Calculated properties

| Formula | Space group | System | Functional | Remark | Result |
|---|---|---|---|---|---|
| sphalerite (zinc sulfide) | - | cobalt substituting for zinc, chemical potentials referenced to the elemental phases | rev-vdW-DF2 with HSE06 band edges | not checked against measurements | formation energy (EF = Eg/2) 1.54 eV; thermodynamically stable charge state at EF = E_VBM + Eg/2 0.00 e |
| AlGa3P4 | P-43m | boron substituting for gallium, ordered alloy, chemical potentials referenced to the elemental phases | r2SCAN with HSE06 band edges | not checked against measurements | formation energy (EF = Eg/2) 1.40 eV; thermodynamically stable charge state at EF = E_VBM + Eg/2 0.00 e |
| rhombohedral antimony telluride | R-3m | selenium substituting for tellurium, at the 3a Wyckoff position, CN = 6 (Sb), d_avg = 3.17 Å, Δμi = 0 for all exchanged species, referenced to the pure elements | r2SCAN+rVV10 with HSE06 band edges | an unsure finite-size correction; not checked against measurements | formation energy (EF = Eg/2) -0.21 eV; thermodynamically stable charge state at EF = E_VBM + Eg/2 0.00 e |
| galena (lead sulfide) | - | potassium in an interstitial position, chemical potentials referenced to the elemental phases | r2SCAN+rVV10 with HSE06 band edges | a lower state may be missing; not checked against measurements | formation energy (EF = Eg/2) 0.68 eV; thermodynamically stable charge state at EF = E_VBM + Eg/2 1 e |
| alpha-bismuth telluride | - | bromine substituting for tellurium, at the 3a Wyckoff position, CN = 6 (Bi), d_avg = 3.27 Å, Δμi = 0 for all exchanged species, referenced to the pure elements | r2SCAN+rVV10 with HSE06 band edges | not checked against measurements | formation energy (EF = Eg/2) -0.69 eV; thermodynamically stable charge state at EF = E_VBM + Eg/2 1 e |
| InAlP2 | P-4m2 | interstitial W, with the pure elements as reservoirs | r2SCAN with HSE06 band edges | a lower state may be missing; not checked against measurements | formation energy (EF = Eg/2) 4.79 eV; thermodynamically stable charge state at EF = E_VBM + Eg/2 1 e |
| Zn7MgSe8 | F-43m | tungsten substituting for zinc, at the 4b lattice site of an ordered alloy, with 4 selenium neighbours averaging 2.47 Å from the site, atoms exchanged with the pure elemental phases | r2SCAN with HSE06 band edges | not checked against measurements | formation energy (EF = Eg/2) 4.03 eV; thermodynamically stable charge state at EF = E_VBM + Eg/2 2 e |
| Al7ScN8 | Cm | bismuth substituting for scandium, ordered alloy, at the chemical-potential limit that minimizes the defect formation energy, μ_Bi = 0 eV and μ_Sc = -3.33 eV referenced to the elements | r2SCAN with HSE06 band edges | the host itself is unstable; the chemical potentials are unsure; not checked against measurements | formation energy (EF = Eg/2) 4.13 eV |
| HfSiO4 | I41/amd | Er on Si's site, with the pure elements as reservoirs | r2SCAN with HSE06 band edges | not converged with the cell's size; the guest's 4f shell is frozen; not checked against measurements | formation energy (EF = Eg/2) 2.78 eV; thermodynamically stable charge state at EF = E_VBM + Eg/2 -1 e |
| AlIn3As4 | P-43m | palladium substituting for indium, ordered alloy, chemical potentials referenced to the elemental phases | HSE06 hybrid DFT | a hybrid suits this metal reservoir poorly; not checked against measurements | formation energy (EF = Eg/2) 1.66 eV; thermodynamically stable charge state at EF = E_VBM + Eg/2 0.00 e; ΔEf(q = +1) with the Fermi energy at the VBM 1.55 eV; ΔEf(q = 0) with the Fermi energy at the VBM 1.66 eV; ΔEf(q = -1) with the Fermi energy at the VBM 2.18 eV |
| macedonite (lead titanate) | - | iridium substituting for titanium, chemical potentials referenced to the elemental phases | r2SCAN with HSE06 band edges | not checked against measurements | formation energy (EF = Eg/2) 8.60 eV; thermodynamically stable charge state at EF = E_VBM + Eg/2 -1 e |
| Al4Sb3As | P-43m | chlorine substituting for antimony, ordered alloy, chemical potentials referenced to the elemental phases | rev-vdW-DF2 with HSE06 band edges | not checked against measurements | formation energy (EF = Eg/2) 0.02 eV; thermodynamically stable charge state at EF = E_VBM + Eg/2 0.00 e |